Simulation summary

* α-cristobalite SiO2(101) with 4.9 single silanols per nm², reaction O-Co(C5H5)* + H2O2 → O-Co(OOH)* + CpH (co-reactant's ligand exchange; following O-H* + CoCp2 → O-Co(C5H5)* + CpH; the grafted Co is bonded to one O and one OH of the surface), 1.63 nm² cell: transition-state theory on r2SCAN+rVV10 (remark: this method missed its lab check on barriers; a lower path may exist; a spin crossing wasn't calculated; the products lie above the transition state; the reference surface isn't in its lowest form; the reference surface relaxed to a lower form; the surface rearranged as it relaxed) log10 of the reaction rate per free site in s⁻¹ from the gas at 1 Torr and 100 °C 3.6, log10 of the reaction rate per free site in s⁻¹ from the gas at 1 Torr and 200 °C 3.1, log10 of the reaction rate per free site in s⁻¹ from the gas at 1 Torr and 300 °C 2.8, log10 of the reaction rate per free site in s⁻¹ from the gas at 1 Torr and 400 °C 2.6, log10 of the rate constant in s⁻¹ from the adsorbed state at 100 °C 3.7, log10 of the rate constant in s⁻¹ from the adsorbed state at 200 °C 5.8
* otherwise H-covered 4H-SiC(11-20), reaction SiCl2(g) + CH3* → CH2(SiHCl2)* (insertion in a surface bond) at a surface Si atom, a neighbouring C bears H, 1.07 nm² cell: transition-state theory on HSE06-D3(BJ)//r2SCAN+rVV10 with a ωB97M-V cluster correction (remark: not checked against measurements; a higher saddle may lie on the way) log10 of the reaction rate per free site (s⁻¹) from the gas phase at 1 Torr and 1100 °C -4.7, log10 of the reaction rate per free site (s⁻¹) from the gas phase at 1 Torr and 1350 °C -3.6, log10 of the reaction rate per free site (s⁻¹) from the gas phase at 1 Torr and 1600 °C -2.7, log10 of the rate constant (s⁻¹) for reaction from the adsorbed state at 1100 °C 4.0, log10 of the rate constant (s⁻¹) for reaction from the adsorbed state at 1350 °C 5.4, log10 of the rate constant (s⁻¹) for reaction from the adsorbed state at 1600 °C 6.4
* chlorine-passivated Si<sub>0.5</sub>Ge<sub>0.5</sub>(100)-2×1 surface with a single Cl bonded to every dimer atom, etch step (*Ge)GeCl3 + H(g) → *Ge• + GeHCl3(g) (H• breaking the last Ge-Ge back bond; once the site has reacted with 2 Cl2), at a site with one Ge that starts bonded to Cl at 2.17, Cl at 2.17, Cl at 2.19 and Ge at 2.57 Å, whose 2.57 Å bond breaks, 1.22 nm² cell: transition-state theory on rev-vdW-DF2//r2SCAN+rVV10 (remark: r2SCAN+rVV10 missed its lab check on barriers; a lower path may exist; includes the strain of a crowded layer; one random arrangement of the alloy; semilocal DFT tends to lower or remove radicals' barriers) log10 of the reaction rate per free site in s⁻¹ from the gas phase at 1 Torr and 25 °C 2.8, log10 of the reaction rate per free site in s⁻¹ from the gas phase at 1 Torr and 250 °C 3.7, log10 of the reaction rate per free site in s⁻¹ from the gas phase at 1 Torr and 600 °C 4.3
* InP (110) surface, otherwise clean, reaction AsH3(g) + CH3* → AsH2* + CH4(g) (exchange with a surface group; the molecule's H atom bonds to the surface group's C atom, and the rest of the molecule stays on the surface) at a surface In atom, H* on an P next to the site, 1.47 nm² cell: transition-state theory on ωB97M-V//r2SCAN+rVV10 (remark: not checked against measurements) log10 of the reaction rate per free site in s⁻¹ from the gas at 1 Torr and 400 °C -1.4, log10 of the reaction rate per free site in s⁻¹ from the gas at 1 Torr and 550 °C -0.8, log10 of the reaction rate per free site in s⁻¹ from the gas at 1 Torr and 700 °C -0.3, log10 of the rate constant in s⁻¹ from the adsorbed state at 400 °C 3.7, log10 of the rate constant in s⁻¹ from the adsorbed state at 550 °C 5.1, log10 of the rate constant in s⁻¹ from the adsorbed state at 700 °C 6.1
* otherwise H-terminated Si(110), reaction SiH2Cl2(g) → SiHCl2* + H* (dissociative adsorption) at two top atoms that face each other across a trough (bare Si and bare Si), surface supercell of 1.25 nm²: transition-state theory on HSE06-D3(BJ)//r2SCAN+rVV10 (remark: r2SCAN+rVV10 missed its lab check on barriers; a barrierless path may exist) log10 of the reaction rate per free site in s⁻¹ from the gas at 1 Torr and 400 °C 4.5, log10 of the reaction rate per free site in s⁻¹ from the gas at 1 Torr and 600 °C 4.0, log10 of the reaction rate per free site in s⁻¹ from the gas at 1 Torr and 800 °C 3.7, log10 of the reaction rate per free site in s⁻¹ from the gas at 1 Torr and 1000 °C 3.5
* (111) facet of CaF<sub>2</sub>, ligand transfer F* + SiCl4 → Cl* + SiFCl3, which hands Cl to a top Ca atom (originally bonded to 7 F), cell area 1.52 nm²: transition-state theory on rev-vdW-DF2//r2SCAN+rVV10 (remark: r2SCAN+rVV10 missed its lab check on barriers) log10 of the reaction rate per free site (s⁻¹) from the gas at 1 Torr and 150 °C -1.2, log10 of the reaction rate per free site (s⁻¹) from the gas at 1 Torr and 250 °C -0.8, log10 of the reaction rate per free site (s⁻¹) from the gas at 1 Torr and 350 °C -0.4
* fluorinated anatase TiO2(001), with 4.7 terminal F per nm², etch step HF(g) → F (on 1 Ti) + H (on 1 O), with the surface's Ti-F formed (HF splitting its H-F bond, starting over Ti and O), 1.28 nm² cell: transition-state theory on ωB97M-V//r2SCAN+rVV10 (remark: not checked against measurements) log10 of the reaction rate per free site (s⁻¹) from the gas at 1 Torr and 600 °C 4.4, log10 of the rate constant (s⁻¹) from the adsorbed state at 25 °C 11.6, log10 of the rate constant (s⁻¹) from the adsorbed state at 250 °C 11.9, log10 of the rate constant (s⁻¹) from the adsorbed state at 600 °C 12.1
* H-terminated Ge(111), reaction SnCl2(g) + H* → SnHCl2* (insertion in a surface bond) at a surface Ge atom, surface supercell of 1.25 nm²: transition-state theory on HSE06-D3(BJ)//r2SCAN+rVV10 (remark: not checked against measurements) log10 of the reaction rate per free site in s⁻¹ from the gas at 1 Torr and 300 °C -4.7, log10 of the reaction rate per free site in s⁻¹ from the gas at 1 Torr and 400 °C -3.8, log10 of the reaction rate per free site in s⁻¹ from the gas at 1 Torr and 500 °C -3.1, log10 of the rate constant in s⁻¹ from the adsorbed state at 300 °C 0.6, log10 of the rate constant in s⁻¹ from the adsorbed state at 400 °C 2.4, log10 of the rate constant in s⁻¹ from the adsorbed state at 500 °C 3.7
* clean AlAs(110), reaction Sb(CH3)3(g) → Sb(CH3)2* + CH3* (dissociative adsorption; Sb(CH3)2 goes to the As atom and CH3 to the Al atom) at two bonded surface atoms (bare Al and bare As), 1.36 nm² cell: transition-state theory on r2SCAN+rVV10 (remark: this method missed its lab check on barriers; a higher saddle may lie on the way) log10 of the reaction rate per free site (s⁻¹) from the gas phase at 1 Torr and 400 °C -1.6, log10 of the reaction rate per free site (s⁻¹) from the gas phase at 1 Torr and 550 °C -1.1, log10 of the reaction rate per free site (s⁻¹) from the gas phase at 1 Torr and 700 °C -0.6, log10 of the rate constant (s⁻¹) for reaction from the adsorbed state at 400 °C 1.7, log10 of the rate constant (s⁻¹) for reaction from the adsorbed state at 550 °C 3.8, log10 of the rate constant (s⁻¹) for reaction from the adsorbed state at 700 °C 5.2
* a-Si<sub>2</sub>N<sub>2</sub>O (1.7 NH<sub>2</sub> nm⁻², 3.4 OH nm⁻², 3.4 NH nm⁻²), etch step (*N)(*O)2Si(NH2) + HCl(g) → (*N)(*O)2SiCl + NH3(g) (HCl replacing NH2), Si site with initial bond lengths Si-O 1.63, 1.64 Å and Si-N 1.71, 1.72 Å, breaking the 1.71 Å bond, 1.18 nm² cell: transition-state theory on RPBE//r2SCAN+rVV10 (remark: r2SCAN+rVV10 missed its lab check on barriers; a higher saddle may lie on the way; its edge-sharing tetrahedra may be unusually reactive; one patch of a glass that a learned potential made; one site of one small amorphous model; the saddle covers only a later part of the step; the surface is metastable, as it has a lower form) log10 of the reaction rate per free site in s⁻¹ from the gas phase at 1 Torr and 25 °C -7.7, log10 of the reaction rate per free site in s⁻¹ from the gas phase at 1 Torr and 250 °C -3.5, log10 of the reaction rate per free site in s⁻¹ from the gas phase at 1 Torr and 600 °C -1.3
* a-Si<sub>3</sub>N<sub>4</sub> slab carrying 4.3 F and 4.3 NH per nm² of surface, etch step (*N)SiF3 + CF4(g) → *N(CF3) + SiF4(g) (CF4 breaking the last Si-N back bond; once the site has reacted with 2 HF), surface Si with pre-reaction bonds to F of 1.57, 1.58 and 1.58 Å and to N of 1.67 Å, of which the 1.67 Å one breaks, lateral cell area 1.16 nm²: transition-state theory on RPBE//r2SCAN+rVV10 (remark: r2SCAN+rVV10 missed its lab check on barriers; a structure isn't fully relaxed; its edge-sharing tetrahedra may be unusually reactive; one patch of a glass that a learned potential made; one site of one small amorphous model; the surface is metastable, as it has a lower form) log10 of the reaction rate per free site in s⁻¹ from the gas phase at 1 Torr and 25 °C -64.8, log10 of the reaction rate per free site in s⁻¹ from the gas phase at 1 Torr and 250 °C -36.2, log10 of the reaction rate per free site in s⁻¹ from the gas phase at 1 Torr and 600 °C -20.8
* GaN(10-10) surface without adsorbates, reaction AsH3(g) → AsH2* + H* (dissociative adsorption; AsH2 goes to the Ga atom and H to the N atom) at two top atoms that face each other across a trough (bare Ga and bare N), surface supercell of 1.32 nm²: transition-state theory on RPBE//r2SCAN+rVV10 (remark: r2SCAN+rVV10 missed its lab check on barriers) log10 of the reaction rate per free site in s⁻¹ from the gas at 1 Torr and 1100 °C 2.6
* Ge(001)-(2×1)-Cl surface, reaction Ge2H6(g) + Cl* → GeH3* + GeH3Cl(g) (exchange with a surface group; the two bonds swap partners) at a surface Sn atom next to Ge, surface supercell of 2.56 nm²: transition-state theory on ωB97M-V//r2SCAN+rVV10 with a CCSD(T) cluster correction (remark: not checked against measurements; other bonds change too) log10 of the reaction rate per free site in s⁻¹ from the gas at 1 Torr and 300 °C -10.1, log10 of the reaction rate per free site in s⁻¹ from the gas at 1 Torr and 400 °C -8.2, log10 of the reaction rate per free site in s⁻¹ from the gas at 1 Torr and 500 °C -6.7, log10 of the rate constant in s⁻¹ from the adsorbed state at 300 °C -1.7, log10 of the rate constant in s⁻¹ from the adsorbed state at 400 °C 0.6, log10 of the rate constant in s⁻¹ from the adsorbed state at 500 °C 2.4
* TiO<sub>2</sub> termination of the clean tetragonal SrTiO<sub>3</sub>(001) surface, etch step CCl4(g) → CCl3 (on 2 Ti) + Cl (on 1 Ti), where the CCl3 is held only through its Cl, with no bond from its C to the surface (CCl4 breaking its C-Cl bond), cell area 1.21 nm²: transition-state theory on RPBE//r2SCAN+rVV10 (remark: not checked against measurements; a spin crossing wasn't calculated; the saddle may be that of another motion) log10 of the reaction rate per free site (s⁻¹) from the gas at 1 Torr and 25 °C -15.7, log10 of the reaction rate per free site (s⁻¹) from the gas at 1 Torr and 250 °C -7.7, log10 of the reaction rate per free site (s⁻¹) from the gas at 1 Torr and 600 °C -3.2